Computed values

* MgZn₂O₃ (Imm2): r2SCAN meta-GGA (remark: signs depend on the cell's orientation) ionic contribution to the Pockels coefficient r42 -0.61 pm/V, ionic contribution to the Pockels coefficient r51 0.50 pm/V, ionic contribution to the Pockels coefficient r23 -0.61 pm/V, ionic contribution to the Pockels coefficient r13 0.26 pm/V, ionic contribution to the Pockels coefficient r33 -0.01 pm/V